{"compound": "amorphous SiO2 with 4.1 OH per nm²", "system": "band of the Si-O stretch of OH bonded to Si (mixed with the motion of the slab's own bonds; the lower in wavenumber of 2 such; 4 modes per cell) at the reacting site before the step O-H* + SiMe2(NMe2)2 → O-SiMe(NMe2)2* + CH4, 1.5 nm² cell", "method": "r²SCAN+rVV10", "remark": "not checked against measurements; one small patch, and a learned potential made the glass", "surface-normal component of the infrared intensity per cell [km/mol]": 270}